Computed values

PBEsol ΔSCF on r2SCAN+rVV10 geometries predicts that a surface Mo atom (bonded to H and 10 Mo; level with the adsorbate-free surface's top heavy atom; one of 2 alike) beside reacted SiH3Cl (split into SiH2 (on Mo), H (on Mo) and Cl (on Mo)) on bare Mo(110) slab (0.89 nm⁻² coverage) (remark: its lab check passed, but had no case like this; other products may be lower) has a Mo 3d5/2 core-level binding energy (CLBE, Fermi-level reference, aligned to one measured peak) of 227.73 eV and a ΔBE(Mo 3d5/2) vs. the substrate peak of -0.17 eV.